r²SCAN run on Y2CoRu3 (01-15) surface (R-3m) finished: E_surf = 1.95 J m⁻²